First-principles data

## Y₂CBr (I4₁/amd, No. 141)
r2SCAN results
modulus of rigidity: 43 GPa
Young's modulus of elasticity: 111 GPa

## Pt2Ga3 (P-3m1)
r2SCAN results
modulus of rigidity: 46 GPa
Young's modulus of elasticity: 124 GPa

## CaAuSb (P6₃mc, No. 186)
r2SCAN+rVV10 results
modulus of rigidity: 31 GPa
Young's modulus of elasticity: 78 GPa

## Mo₂NH (P6₃/mmc, No. 194), spin polarisation off
r2SCAN results
modulus of rigidity: 200 GPa
Young's modulus of elasticity: 499 GPa

## Y₅Mg₃ (Im3̄m, No. 229)
PBE results
modulus of rigidity: 11 GPa
Young's modulus of elasticity: 29 GPa

## Tl2YAuTe3 (P-1)
r2SCAN+rVV10 results
modulus of rigidity: 14 GPa
Young's modulus of elasticity: 36.8 GPa

## Li₃Pt₂Cu₃Au₄ (P4/mmm, No. 123)
r2SCAN results
modulus of rigidity: 45 GPa
Young's modulus of elasticity: 120 GPa

## hexagonal La₂O₂S (P3̄m1, No. 164), spin polarisation off
r2SCAN results
modulus of rigidity: 52.7 GPa
Young's modulus of elasticity: 135 GPa

## Ta₃AlC₂ (P6₃/mmc, No. 194)
r2SCAN results
modulus of rigidity: 170 GPa
Young's modulus of elasticity: 412 GPa

## D019 MoCo₃ (P6₃/mmc, No. 194)
r2SCAN results
modulus of rigidity: 121 GPa
Young's modulus of elasticity: 310 GPa

## Pb₃UO₆ (P2₁/c, No. 14)
r2SCAN+rVV10 results
modulus of rigidity: 27 GPa
Young's modulus of elasticity: 73 GPa

## Tb₂NiN₂ (I4/mmm, No. 139)
r2SCAN results
modulus of rigidity: 90 GPa
Young's modulus of elasticity: 226 GPa

## Nb₂W₇In (P4/mmm, No. 123), spin polarisation off
r2SCAN results
modulus of rigidity: 95 GPa
Young's modulus of elasticity: 249 GPa

## Lu₂Cd (P6₃/mmc, No. 194)
r2SCAN results
modulus of rigidity: 35.5 GPa
Young's modulus of elasticity: 89 GPa

## NaAgMoO₄ (Imma, No. 74)
r2SCAN results
modulus of rigidity: 21.7 GPa
Young's modulus of elasticity: 59 GPa

## cubic CdO2 (Pa-3)
r2SCAN results
modulus of rigidity: 39 GPa
Young's modulus of elasticity: 107 GPa